Computed values

According to r2SCAN-L, δ′-NbN in P63/mmc (+1.12% shear strain between [0001] and [1-100]) has an average DOS within approximately ±0.2 eV of the Fermi level of 0.193 states/eV per atom, a mean magnitude of the group velocity on the Fermi surface of 4.229 10⁵ m/s, an E$_{strain}$ of 0.847 meV/atom and a shear component of the stress tensor of 2.251 GPa.

At the r2SCAN+D3(BJ)-ATM level, Zr$_2$Pt$_2$GaBi in I-42d, tetragonal (-1% biaxial strain parallel to (110)) shows a harmonic average of the effective mass of holes over crystal directions of 0.479 m_e, an E$_{strain}$ of 3.239 meV/atom and a mean in-plane stress σ$_∥$ (positive = tensile) of -2.497 GPa.

At the HSE06 hybrid DFT level, K$_2$TeBr$_4$I$_2$ in C2/m, monoclinic (-1% biaxial strain parallel to (010)) shows a computed direct band gap of 2.764 eV, a harmonic average of the effective mass of holes over crystal directions of 1.402 m_e, an E$_{strain}$ of 0.399 meV/atom and a mean in-plane stress σ$_∥$ (positive = tensile) of -0.156 GPa.

According to DFT (PBEsol), CaLaAuGa in F-43m, cubic has a formation energy from the elements of -0.7 eV per atom.